Computed values

| crystal | symmetry | theory | result |
|---|---|---|---|
| Ag2SbTe2 | P-1 | r2SCAN+rVV10 | C24 -8.8 GPa; C25 -1.6 GPa; C26 0.5 GPa; C34 2.4 GPa; C35 -0.1 GPa; C36 2.4 GPa |
| Sc$_{5}$S$_{7}$ | C2/m | DFT (r2SCAN) | C$_{abs}$/V of a small sphere in water (400–700 nm) 2.2 μm²/μm³; C$_{abs}$/V of a small sphere in water (700–1350 nm) 6.6 μm²/μm³ |
| C$_{6}$H$_{7}$ClN$_{2}$O$_{3}$ | P2$_{1}$/c | r2SCAN+rVV10 | avg. Bader charge (C) 0.42 e; avg. Bader charge (H) 0.19 e; avg. Bader charge (O) -0.70 e; avg. Bader charge (N) -0.50 e; avg. Bader charge (Cl) -0.76 e |
| Ga$_{2}$Pt$_{3}$PdLa$_{2}$ | P3m1 | DFT (r2SCAN) | Re(ε) at 633 nm -2.6; imaginary permittivity ε″ at 633 nm 9.0 |
| Zn$_{4}$P$_{6}$N$_{12}$Se | I$\bar{4}$3m | DFT (r2SCAN) | formation energy per atom -0.68 eV atom⁻¹ |
| IrPaLi | P4/nmm | DFT (r2SCAN) | interband contribution to ε$_{2}$ at 3 eV 20; interband contribution to ε$_{2}$ at 5 eV 14 |
| Cr2W3O12 | R-3 | r2SCAN+U | formation energy per atom -2.22 eV atom⁻¹ |
| Y3CoB7 | Cmcm | DFT (r2SCAN) | shear elastic modulus 140 GPa; Young's modulus 324 GPa; Poisson's ratio σ 0.16; calculated density 5.32 g/cc; bulk modulus under hydrostatic loading 158 GPa; elastic anisotropy index Aᵁ 0.06 |